Task: estimate the revPBE result for TaGe2Sb (#160) (under biaxial strain of +3% in the (0001) plane).
Answer: electronic DOS in a window of about ±0.2 eV centered on the Fermi energy 0.564 states/eV per atom and ⟨vF⟩ 3.315 10⁵ m/s

Q: What does r²SCAN give for In3Sn (Cmmm)?
A: The electronic DOS in a window of about ±0.2 eV centered on the Fermi energy is 0.421 states/eV per atom and the ⟨vF⟩ is 10.69 10⁵ m/s.

Task: estimate the RPBE result for a sheet of TiSTe (remark: doubtful).
Answer: electronic DOS in a window of about ±0.2 eV centered on the Fermi energy 0.376 states/eV per atom

Task: estimate the r²SCAN result for rutile molybdenum(IV) oxide (#136) (under 5 GPa pressure, initially in the rutile phase).
Answer: electronic DOS in a window of about ±0.2 eV centered on the Fermi energy 0.198 states/eV per atom, degree of spin polarisation around EF 100 % and maximum spin magnetic moment on a single atom 1.899 μB

Task: estimate the LDA result for a freestanding sheet of Sn2ZrHfSe8.
Answer: electronic DOS in a window of about ±0.2 eV centered on the Fermi energy 0.233 states/eV per atom

Task: estimate the PBEsol result for V2Nb2CN3 (#44) (+3% [001] uniaxial strain, lateral dimensions fixed).
Answer: electronic DOS in a window of about ±0.2 eV centered on the Fermi energy 0.510 states/eV per atom, E_strain 14.09 meV/atom and uniaxial stress (tension positive) 15.45 GPa

Q: What does PBEsol give for HfTaBa2O6 (#123)?
A: The electronic DOS in a window of about ±0.2 eV centered on the Fermi energy is 0.197 states/eV per atom.

Q: What does r²SCAN give for ordered Hf0.5Ti0.5Si (#11) (+2.4% biaxial strain parallel to (001), zero out-of-plane strain)?
A: The electronic DOS in a window of about ±0.2 eV centered on the Fermi energy is 0.267 states/eV per atom and the avg. in-plane stress (+ = tension) is 8.177 GPa.

Q: What does PBEsol give for WIrO5 (#38) (+1.6% biaxial strain parallel to (001), zero out-of-plane strain)?
A: The electronic DOS in a window of about ±0.2 eV centered on the Fermi energy is 0.287 states/eV per atom, the E_strain is 12.56 meV/atom and the avg. in-plane stress (+ = tension) is 9.385 GPa.

Q: What does PBE give for L10 PtZn (P4/mmm) (+1% biaxial strain in the (001) plane)?
A: The electronic DOS in a window of about ±0.2 eV centered on the Fermi energy is 0.206 states/eV per atom, the ⟨vF⟩ is 11.31 10⁵ m/s, the E_strain is 1.014 meV/atom and the avg. in-plane stress (+ = tension) is 1.604 GPa.

Q: What does PW91 give for ordered Sn0.25Si0.25Ge0.5 (#160) (+2% biaxial strain parallel to (10-10), zero out-of-plane strain)?
A: The electronic DOS in a window of about ±0.2 eV centered on the Fermi energy is 0.047 states/eV per atom.

Q: What does PBE+SOC give for rhombohedral Sb (R-3m) (at 1.5 GPa) (remark: doubtful)?
A: The electronic DOS in a window of about ±0.2 eV centered on the Fermi energy is 0.103 states/eV per atom.

Q: What does PBEsol give for WTaZrN3 (#156) (under 10 GPa)?
A: The electronic DOS in a window of about ±0.2 eV centered on the Fermi energy is 0.416 states/eV per atom.

Task: estimate the r²SCAN result for Sn2Au2NiIn (#71).
Answer: electronic DOS in a window of about ±0.2 eV centered on the Fermi energy 0.437 states/eV per atom

Task: estimate the WC result for IrSi (iridium monosilicide) (#221) (under 1.5 GPa).
Answer: electronic DOS in a window of about ±0.2 eV centered on the Fermi energy 1.138 states/eV per atom and ⟨vF⟩ 3.458 10⁵ m/s

Q: What does PBE give for Pd5Ca (#191)?
A: The electronic DOS in a window of about ±0.2 eV centered on the Fermi energy is 0.848 states/eV per atom.

Task: estimate the PBE+SOC result for ZnPdSrGe2 (#119).
Answer: electronic DOS in a window of about ±0.2 eV centered on the Fermi energy 0.347 states/eV per atom

Task: estimate the r²SCAN result for AgW2O6 (Fm-3m).
Answer: electronic DOS in a window of about ±0.2 eV centered on the Fermi energy 0.154 states/eV per atom

Q: What does PBE give for MnFe3 (P-6m2)?
A: The electronic DOS in a window of about ±0.2 eV centered on the Fermi energy is 1.202 states/eV per atom and the ⟨vF⟩ is 3.203 10⁵ m/s.

Task: estimate the TPSS result for Cu3Ag2 (#166) (applied [1-100]–[0001] shear of +2.25%).
Answer: electronic DOS in a window of about ±0.2 eV centered on the Fermi energy 0.285 states/eV per atom

Q: What does PBEsol give for YNi2B2C (I4/mmm)?
A: The electronic DOS in a window of about ±0.2 eV centered on the Fermi energy is 0.468 states/eV per atom.

Q: What does r²SCAN give for AlNiCoPt (#99) (cell parameters taken from TiCoNiAl)?
A: The electronic DOS in a window of about ±0.2 eV centered on the Fermi energy is 0.882 states/eV per atom, the ⟨vF⟩ is 2.832 10⁵ m/s, the degree of spin polarisation around EF is -52.47 % and the maximum spin magnetic moment on a single atom is 1.704 μB.

Q: What does RPBE give for Ga2Co3Ag2Fe3 (#99) (cell parameters taken from Fe3Rh2Co3Ga2)?
A: The electronic DOS in a window of about ±0.2 eV centered on the Fermi energy is 0.637 states/eV per atom, the degree of spin polarisation around EF is -49.16 % and the maximum spin magnetic moment on a single atom is 2.842 μB.

Task: estimate the r²SCAN result for FeMn (#123) (ε_[001] = +2.4%, uniaxial) (remark: doubtful).
Answer: electronic DOS in a window of about ±0.2 eV centered on the Fermi energy 1.419 states/eV per atom, ⟨vF⟩ 3.296 10⁵ m/s, E_strain 4.887 meV/atom and uniaxial stress (tension positive) 6.631 GPa